Calculated properties

ordered Ge2.5Si1.5C3 (space group Cm, no. 8) by HSE06 → cell volume per atom 12.7 A^3/atom